Simulation summary

formula; space group; system; functional; remark; result
(110) monoclinic Sc8FeCu2 surface; C2/m; film thickness 8.9 Å; LDA; -; mean density of states in a window of roughly ±0.2 eV centred on EF 1.260 states/eV per atom
(010) monoclinic CoPt2Ge4 surface; C2/m; film thickness 8.3 Å; r²SCAN+rVV10; -; mean density of states in a window of roughly ±0.2 eV centred on EF 0.471 states/eV per atom
(001) tetragonal AuAl8 surface; I4/mmm; film thickness 8.0 Å; LDA; -; mean density of states in a window of roughly ±0.2 eV centred on EF 0.464 states/eV per atom
Mg3Pt7; -; (100) film, about 14 Å thick ({110} on the underlying cubic axes), with Cd for the outermost Mg; r²SCAN; -; mean density of states in a window of roughly ±0.2 eV centred on EF 0.605 states/eV per atom
(001) tetragonal Fe2Pt2Ni3 surface; I4/mmm; film thickness 12.4 Å; BLYP+SOC; -; "mean density of states in a window of roughly ±0.2 eV centred on EF 1.258 states/eV per atom; largest local magnetic moment (spin contribution) 2.865 Bohr magnetons; largest absolute orbital contribution to an atom's magnetic moment 0.074 Bohr magnetons"
(10-10) hexagonal Pd6Ge2Sb surface; P-62m; film thickness 12.3 Å; r²SCAN; -; mean density of states in a window of roughly ±0.2 eV centred on EF 0.234 states/eV per atom
HfNb2Sn; P21/m; (010) surface, 3.6 Å film; PBEsol; -; mean density of states in a window of roughly ±0.2 eV centred on EF 1.061 states/eV per atom
(100) tetragonal Y5SiSe4 surface; I4/m; film thickness 4.5 Å; LDA; -; mean density of states in a window of roughly ±0.2 eV centred on EF 0.536 states/eV per atom
Co2Ni2Cu; P-3m1; (10-10) surface, 4.3 Å film; r²SCAN; -; "mean density of states in a window of roughly ±0.2 eV centred on EF 0.978 states/eV per atom; spin polarisation near the Fermi level -62.26 %; largest local magnetic moment (spin contribution) 2.031 Bohr magnetons"
(11-20) rhombohedral V3Mo2 surface; R-3m; film thickness 8.5 Å; WC; -; mean density of states in a window of roughly ±0.2 eV centred on EF 1.136 states/eV per atom
orthorhombic Co4Ni; Immm; -; HSE12s; doubtful: the cells may be in different spin or electronic states, so their differences needn't come from the stated change; "mean density of states in a window of roughly ±0.2 eV centred on EF 0.244 states/eV per atom; spin polarisation near the Fermi level -25.74 %; largest local magnetic moment (spin contribution) 2.245 Bohr magnetons"
(110) cubic HfRu2Ge surface; Fm-3m; film thickness 4.4 Å; HSE12s; -; mean density of states in a window of roughly ±0.2 eV centred on EF 0.419 states/eV per atom
Pt2Cu3; P42/m; (110) surface, 8.2 Å film; r²SCAN; -; mean density of states in a window of roughly ±0.2 eV centred on EF 0.573 states/eV per atom
(101) tetragonal InGa2Te4 surface; I-42m; film thickness 16.3 Å; HSE06; -; mean density of states in a window of roughly ±0.2 eV centred on EF 0.377 states/eV per atom
(101) tetragonal Hf3Si2 surface; P4/mbm; film thickness 6.4 Å; rev-vdW-DF2; -; mean density of states in a window of roughly ±0.2 eV centred on EF 0.859 states/eV per atom
(11-20) hexagonal TaWC2 surface; P-6m2; film thickness 5.9 Å; HSEsol; -; mean density of states in a window of roughly ±0.2 eV centred on EF 0.459 states/eV per atom
(001) tetragonal Ti3Nb2 surface; I4/mmm; film thickness 14.5 Å; HSE06; -; mean density of states in a window of roughly ±0.2 eV centred on EF 1.418 states/eV per atom
RuIr2Co2; -; (0001) slab, film thickness ~10 Å, plane indexed on the ordered lattice; LDA; -; "mean density of states in a window of roughly ±0.2 eV centred on EF 1.509 states/eV per atom; spin polarisation near the Fermi level -5.89 %; largest local magnetic moment (spin contribution) 1.036 Bohr magnetons"
(010) monoclinic Y2RhSi2 surface; C2/m; film thickness 6.3 Å; r²SCAN+D3(BJ); -; mean density of states in a window of roughly ±0.2 eV centred on EF 0.749 states/eV per atom
ZrCu3; P63/mmc; -; WC; -; mean density of states in a window of roughly ±0.2 eV centred on EF 0.739 states/eV per atom
(100) tetragonal ScGeTe surface; P4/nmm; film thickness 17.2 Å; AM05; -; mean density of states in a window of roughly ±0.2 eV centred on EF 0.479 states/eV per atom
(001) orthorhombic CV2 surface; Pbcn; film thickness 10.0 Å; PBEsol; -; mean density of states in a window of roughly ±0.2 eV centred on EF 0.534 states/eV per atom
(0001) rhombohedral Ti3Nb2Al2 surface; R-3m; film thickness 13.3 Å; HSE06; -; mean density of states in a window of roughly ±0.2 eV centred on EF 0.819 states/eV per atom
tetragonal In4SbSe3; I4/mmm; -; r²SCAN; -; mean density of states in a window of roughly ±0.2 eV centred on EF 0.352 states/eV per atom
TiCo2NiSi2; Pmn21; (100) surface, 5.4 Å film; HISS; -; mean density of states in a window of roughly ±0.2 eV centred on EF 0.371 states/eV per atom
tetragonal NbV4W5; P4/mmm; -; PBEsol; -; "mean density of states in a window of roughly ±0.2 eV centred on EF 0.760 states/eV per atom; G_VRH 73.00 GPa; E_Hill 200.3 GPa; stiffness matrix element C11 394.8 GPa; stiffness matrix element C12 187.3 GPa; stiffness matrix element C13 193.5 GPa"
tetragonal Hf4TaN4; I4/m; -; r²SCAN; -; mean density of states in a window of roughly ±0.2 eV centred on EF 0.264 states/eV per atom
V2W7; P-3m1; (10-10) surface, 11.4 Å film; HSE06; -; mean density of states in a window of roughly ±0.2 eV centred on EF 0.463 states/eV per atom
(11-20) rhombohedral BaNi3 surface; R-3m; film thickness 12.2 Å; r²SCAN+rVV10; -; mean density of states in a window of roughly ±0.2 eV centred on EF 1.057 states/eV per atom
monoclinic NbWMoSe6; Cm; 2D form, 1 monolayer; HSE06+D3(BJ); -; mean density of states in a window of roughly ±0.2 eV centred on EF 0.358 states/eV per atom
OsAl; -; (110) slab, ~11 Å thick, outermost Os replaced by Fe; PBEsol; -; "mean density of states in a window of roughly ±0.2 eV centred on EF 0.844 states/eV per atom; spin polarisation near the Fermi level -30.37 %; largest local magnetic moment (spin contribution) 2.335 Bohr magnetons"
(0001) D019 TiCo3 surface; P63/mmc; film thickness 8.2 Å; PBEsol; doubtful; mean density of states in a window of roughly ±0.2 eV centred on EF 1.111 states/eV per atom